Calculated properties

Ir2SbAsS2(001) (P21, No. 4), thickness t = 5.9 Å
functional: PET-MAD-S 1.6 (machine-learned potential)
surface formation energy: 1.22 J m-2